Compound & System & Functional & Remark & Result \\
\hline
α-cristobalite SiO2(101) with 4.9 single silanols per nm² & reaction O-H* + AlMe2(OiPr) → O-AlMe(OiPr)* + CH4 (first ligand exchange), 1.63 nm² cell & HSE06-D3(BJ)//r2SCAN+rVV10 & r2SCAN+rVV10 missed its lab check on barriers & activation barrier (from the adsorbed state) 0.57 eV; transition-state energy (relative to the separated reactants) -1.05 eV; reverse barrier (from the adsorbed products) 2.25 eV \\
otherwise hydrogen-terminated Si(001) 2x1 surface with non-rebonded SB-type steps & reaction PH3(g) → PH2* + H* (dissociative adsorption) at two neighbouring atoms of a step's edge (bare Si and bare Si), in-plane supercell area 4.73 nm² & RPBE//r2SCAN+rVV10 & r2SCAN+rVV10 missed its lab check on barriers; a spin crossing wasn't calculated & activation barrier (from the adsorbed state) 0.09 eV; transition-state energy (relative to the separated reactants) -0.27 eV; reverse barrier 1.57 eV \\